We ran HSE06 on gallium interstitial close to the amorphous HfO₂/amorphous In₃GaZn₂O₈ interface (0.0 Å into the amorphous In3GaZn2O8 from interface 2, bonded to 4 O at charge +3, bonded to 1 Ga + 3 O at charge +1) (remark: one site in one model; a metastable level; the glass itself may hold the carrier; includes a wider rearrangement of the stack; not converged with the cell's size; this method missed its lab check) and found that its transition level above valence band of amorphous In3GaZn2O8 (+2/+1) is 2.17 eV, its transition level below conduction band of amorphous In3GaZn2O8 (+2/+1) is 0.09 eV, its transition level above valence band of amorphous HfO2 (+2/+1) is 2.13 eV and its transition level below conduction band of amorphous HfO2 (+2/+1) is 3.42 eV.

When oxygen interstitial close to the amorphous Al₂O₃/amorphous In₃GaZn₂O₈ interface (2.9 Å into the amorphous Al2O3 from interface 2, bonded to 2 Al + 1 In at charge +2, bonded to 2 Al + 1 Zn at charge -2) is calculated with HSE06 (remark: one site in one model; a metastable level; the defect moves or rebonds away from this site; its depth differs with its charge; this method missed its lab check), the transition level above valence band of amorphous In3GaZn2O8 (0/-1) is 2.05 eV, the transition level below conduction band of amorphous In3GaZn2O8 (0/-1) is 0.21 eV, the transition level above valence band of amorphous Al2O3 (0/-1) is 2.52 eV and the transition level below conduction band of amorphous Al2O3 (0/-1) is 2.91 eV.